{"formula": "O₂Si≡Si• centre near the SiO2/Si(110) interface", "case": "1.4 Å into the amorphous SiO2 from interface 1, total charge 0, reaction: Si• + H2O → Si-OH + H", "xc": "LC-ωPBE", "remark": "one path at one site in one model; the released atom ends up bonded, not free; an end point may not be fully relaxed; not checked against measurements", "FS energy referenced to the separated reactants, neutral dangling bond and gas-phase H2O [eV]": -0.57}
{"formula": "In DB (neighbors: 2 P, 1 O) near the Al2O3/InP(001) interface (In-terminated InP)", "case": "0.4 Å into the InP from interface 2, the lower cation-terminated (001) face of InP against Al2O3, total charge 0, reaction: In• + H2O → In-OH + H", "xc": "HSE06", "remark": "one path at one site in one model; the released atom ends up bonded, not free; the products have a lower arrangement; not checked against measurements", "FS energy referenced to the separated reactants, neutral dangling bond and gas-phase H2O [eV]": 0.70}